First-principles data

PBEsol on r2SCAN+rVV10 geometries run on orthorhombic (Pca2_1) Hf0.5Zr0.5O2(001) ferroelectric capacitor with Mo(110) electrodes at zero bias, 8 cation planes thick, ordered alloy, bcc Mo strained to fit the film, abrupt single-domain model, polarization counted from cubic fluorite, with 1/2 O removed and 1/2 N added for each outermost cation at its top interface, polarized away from the top interface (remark: not checked against measurements) finished: electric field across the film thickness (negative when opposing the polarisation) = 0.4 MV/cm
HSE06 on r2SCAN geometries run on amorphous In-Ga-Zn-O (In:Ga:Zn = 1:1:4), O atom (neighbours Ga at 1.87 Å (which has 4 O), Zn at 1.96 Å (4 O), In at 2.07 Å (4 O); 3.14 Å from the defect) at interstitial H (charge -1; as H on metal; nearest metals Zn at 1.9 Å, In at 1.9 Å, Zn at 2.2 Å, Zn at 2.5 Å and Zn at 3.2 Å) (remark: such values missed their lab check; a learned potential made the glass; usually not the lowest form at this charge; includes a lasting rearrangement of the glass) finished: ¹⁷O quadrupole coupling constant (C_Q) = 5.08 MHz, EFG asymmetry parameter η = 0.52
r2SCAN run on zinc-blende InP [F-43m], B on In's site next to interstitial H, charge +1, C3v symmetry finished: H-P bond distance at the defect in the 64-site cell with one k-point = 1.415 angstrom, ⟨d(B–P)⟩ (defect B, 3 neighbors, 64-site cell, 1 k-point) = 1.971 angstrom, total spin moment m_spin = 0 μ_B
PBE0-D3(BJ)//ωB97X-D3(BJ) run on gas-phase dissociative electron attachment e⁻ + Zr(OMe)4(PH3) → Zr(OMe)4⁻ + PH3 (remark: not checked against measurements) finished: thermochemical threshold at 0 K = 0.60 eV
r2SCAN run on amorphous In-Ga-Zn-O (In:Ga:Zn = 3:2:1), 12 O atoms (those within 4 Å of the defect) at an O vacancy (charge +2; the missing O was bonded to 1 In, 1 Ga and 1 Zn; nearest metals Ga at 2.1 Å, Zn at 2.1 Å, In at 2.2 Å, Ga at 3.1 Å and Ga at 3.3 Å) (remark: not checked against measurements; a learned potential made the glass; without the cell's charged background, about 0.2 eV higher per unit of positive charge) finished: initial-state contribution to the mean oxygen 1s binding-energy shift from the same atoms in the absence of the defect = 0.32 eV
r2SCAN+rVV10 run on charge-compensated Tm-doped tetragonal HfO2 (P42/nmc) with Tm on 6.25% of cation sites and vacancies on 1.56% of O sites, stress-free, one quasi-random Hf30Tm2O63 cell finished: density ρ = 10.526 g cm⁻³, effective IR-active phonon frequency = 171 1/cm
HSE06 run on hexagonal lanthanum sesquioxide, substitutional Cu impurity at the La site, charge -1, spin 1/2, about Cs symmetry, nucleus: La with 7 O at 2.34 to 2.94 Å, 5.01 Å from the atom with the most spin (remark: hardly checked against measurements for such a metal; the isotropic part lacks core polarization) finished: A_iso(¹³⁹La) = 7.04 MHz, anisotropic HF constant b of ¹³⁹La (defined by A∥ = a + 2b) = 2.21 MHz
transition-state theory on HSE06-D3(BJ)//r2SCAN+rVV10 run on clean Ge(001)-2×1, reaction In (adatom) + Ge (top layer) → In (top layer) + Ge (adatom) (an adatom's exchange into the top layer), 2.56 nm² cell (remark: not checked against measurements; its electronic state is in doubt; may be too high, as neighbouring dimers tilt alike at a saddle) finished: log10 of the rate constant in s⁻¹ at 300 °C = 0.5, log10 of the rate constant in s⁻¹ at 400 °C = 2.3, log10 of the rate constant in s⁻¹ at 500 °C = 3.7
DD-PBE0 on HSE06 geometries run on α-germanium, substitutional Hg dopant, at the measured lattice, charge 0, spin 1, about C3v symmetry, nucleus: Ge with 4 Ge at 2.43 to 2.46 Å, 3.99 Å from the atom with the most spin, mean of 3 alike (remark: the ground state is unsure; probably depends on the cell's size; sensitive to the k-mesh) finished: ∫(ρ↑ − ρ↓) dV over the atom's Voronoi cell = 0.016 electrons
r2SCAN on HSE06 geometries run on monoclinic hafnium(IV) oxide [P21/c, monoclinic], Zr–Ba defect pair (Zr(Hf)–Ba(Hf)), charge -1, spin 1/2, about C1 symmetry, nucleus: O with 3 Hf at 2.05 to 2.12 Å, 2.66 Å from the atom with the most spin (remark: this charge is never the stable one; in a test radical the isotropic part was over 25% off the all-electron value) finished: isotropic part of the ¹⁷O hyperfine tensor = -7.62 MHz, ¹⁷O anisotropic hfi parameter (A∥ − a)/2 = -4.89 MHz
RPBE//r2SCAN+rVV10 run on (01-12) InF3 surface, reaction In(OiPr)* + 2 F* → In vacancy + InF2(OiPr)(g) at a top In atom (originally bonded to 6 F), 1.17 nm² cell (remark: not checked against measurements) finished: energy change on desorption of the etch product = 3.24 eV
r2SCAN on HSE06 geometries run on alpha-aluminum(III) oxide [R-3c, rhombohedral], La–Ga defect pair (La(Al)–Ga(Al)), charge +2, spin 1, about C1 symmetry, nucleus: O with 2 Al at 1.89 to 1.94 Å, 1 Ga at 1.94 Å, 1 O at 2.17 Å and 1 La at 2.23 Å, 2.17 Å from the atom with the most spin (remark: in a test radical the isotropic part was over 25% off the all-electron value) finished: isotropic part of the ¹⁷O hyperfine tensor = -33.8 MHz, ¹⁷O anisotropic hfi parameter (A∥ − a)/2 = -23.6 MHz
ωB97M-V/SMD//B3LYP-D4 run on the transition state in the aqueous cleavage of the Sn-N bond of SnF3-NHSn(OH)3 (a cluster model of the oxidised surface of a nitride of Sn) by water, 3 further explicit waters, in pure water, hydrolysis; at this point: Sn-N breaks finished: Wiberg bond index (WBI) for the Sn-N bond to the departing group = 0.06, intrinsic atomic orbital partial charge on the central tin atom = 2.08 e, leaving N atom charge (IAO) = -0.99 e
LDA on r2SCAN+rVV10 geometries run on W substituting for Hf at the 180° domain wall on (100) in ferroelectric orthorhombic (Pca2_1) HfO2, with the tetragonal pattern reversed and the polar layers in register, charge +2, defect at (0, 0, 0) of the non-polar parent's cell, one defect per 51 Å² of wall, wall moving with oxygen crossing the cation plane (remark: not checked against measurements; uncorrected for its images' field, which can attract the wall) finished: energy barrier for the domain wall to step through the defect in the easier direction = 0.160 eV, activation energy for the domain wall to step through the defect (harder direction) = 0.292 eV, Ea for domain-wall motion past the defect (overall, easy direction) = 0.289 eV, maximum cumulative energy rise as the domain wall passes the defect, harder direction = 0.292 eV
HSE06 run on amorphous Al2O3 on amorphous InGaZnO4, Zn atom (bonded to 4 O at 1.92 to 2.08 Å; 3.3 Å from the defect's centre; 1.7 Å into the amorphous InGaZnO4 from the interface) at an O vacancy with added 2 H (charge +4; 1.9 Å into the amorphous InGaZnO4 from the interface) in a stack (remark: one small model of the interface; includes a wider rearrangement of the stack; atoms move off their sites; the passivant doesn't stay bonded at the defect) finished: IAO atomic charge of zinc in the electronic ground state = 1.53 e
r2SCAN+rVV10 on rev-vdW-DF2 geometries run on bare (001) facet of the β polymorph of Mo2N, ordered monolayer of the phosphonic acid C12H27O3P (R-PO(OH)2 → RPO3H* + ½ H2, R = dodecyl), 3.69 molecules per nm², 2 per cell (remark: this kind of calculation missed its lab check; r2SCAN+rVV10's magnetism here may be an artefact; such changes were mostly too negative; protons moved, so the layer isn't quite the equation's product) finished: work function change upon coating = -0.99 eV
CCSD(T)//ωB97X-D3(BJ) run on formation of the BH(NiPr2)⁺/H⁻ ion pair in electron collisions with free BH2(NiPr2) molecules (remark: not checked against measurements) finished: thermochemical threshold at 0 K = 9.62 eV
r2SCAN run on Cr solute at the Σ13 (431)/[-111] symmetrical tilt grain boundary of bcc Mo, substituting for Mo 1.7 Å from the boundary plane, one solute atom per 1.01 nm² (remark: this method missed its lab check) finished: impurity segregation energy with respect to the substitutional position in bulk Mo (negative = attractive) = -0.08 eV
r2SCAN run on tungstenite (tungsten(IV) sulfide) [P63/mmc, hexagonal], H–vacancy defect pair (H(i)–Va(W)), 2H polytype, at the measured lattice, charge 0, Cs symmetry, local vibrational mode: the highest of 3, mainly a stretch of S-H finished: mode kinetic energy fraction on the defect H = 0.97, modal KE fraction (S neighbour, 1.35 Å from defect H) = 0.03, angle of the mode eigenvector to the crystallographic c axis at the defect's hydrogen atom = 42 deg
ωB97M-V//r2SCAN+rVV10 run on ZrF4 in amorphous form, reaction Zr(acac)4* → Zr vacancy + Zr(acac)4(g) at a top Zr atom (originally bonded to 6 F), 1.39 nm² cell (remark: not checked against measurements; a state may be metastable; crowded by its periodic images; one site of one small amorphous model) finished: energy change on desorption of the etch product = 2.65 eV
r2SCAN run on ditantalum carbide (Ta2C) [P-3m1, trigonal], interstitial F, most stable site, F next to 4 Ta finished: F LVM energy (lowest of 3 modes, fixed host) = 62 meV, second-lowest of the three local vibrational mode energies of F (host atoms fixed) = 62 meV, highest of the three localised-mode energies of fluorine (frozen host) = 77 meV
LAK ΔSCF on r2SCAN geometries run on amorphous In-Zn oxide (In:Zn = 1:2), Zn atom (neighbours O at 1.89, 1.90, 2.07 and 2.12 Å; nearest metal Zn at 2.89 Å; 2.42 Å from the defect) at interstitial H (charge +1; as a hydroxyl; nearest metals Zn at 2.4 Å, Zn at 2.5 Å, In at 2.7 Å, In at 2.7 Å and Zn at 3.0 Å) (remark: not checked against measurements; a learned potential made the glass; without the cell's charged background, about 0.2 eV higher per unit of positive charge) finished: XPS chemical shift ΔEb of the Zn 2p level relative to its mean in the defect-free film = 0.53 eV
HSE06 run on Cl_i in amorphous InGaZnO4 generated with a cooling rate of 3 K/ps, at a site where it rests at charge -1 as a chloride ion, with Cl bonded to Ga at 2.43 Å, In at 2.60 Å, Zn at 2.71 Å, Fermi level at the conduction band minimum, against ½Cl2 (remark: a learned potential made the glass; not checked against measurements; one site in one model; includes a lasting rearrangement of the glass) finished: defect formation energy, q = -1 = -0.78 eV
HSE06 run on interstitial carbon close to the interface of Al2O3 with the (0001) face of 4H-SiC, 0.6 Å into the amorphous Al2O3 from interface 2, the C face, (000-1), of 4H-SiC against Al2O3, bonded to 1 C + 1 O at charge +2, bonded to 1 Al + 1 C + 1 O at charge -4 (remark: one site in one model; this method missed its lab check) finished: isotropic C-13 hyperfine parameter of the atom with the largest spin population, charge -1 = 249.4 MHz